| Compound | Space group | System | Theory | Remark | ω_max(Γ) [cm^-1] |
|---|---|---|---|---|---|
| fluorite-type NbH2 | - | +2.4% strain along [001], no Poisson relaxation | GGA-PBEsol | without LO-TO splitting | 1263 |
| sodium indium oxide NaInO2 | R-3m | - | GGA-PBEsol | without LO-TO splitting | 474 |
| tin silicide SnSi3 | R3m | - | GGA-PBEsol | without LO-TO splitting | 464 |
| α-AlF3 | R-3c | - | GGA-PBEsol | without LO-TO splitting | 694 |
| breithauptite (NiSb) | - | under uniaxial strain of -1.5% in the [0001] direction | SevenNet-l3i5 (machine-learned potential) | without LO-TO splitting | 249 |
| cooperite (PtS) | - | - | GGA-PBEsol | without LO-TO splitting | 478 |
| indium iodide InI | Cmcm | - | GGA-PBEsol | without LO-TO splitting | 89 |
| A15 PtV3 | - | - | r2SCAN meta-GGA | without LO-TO splitting | 277 |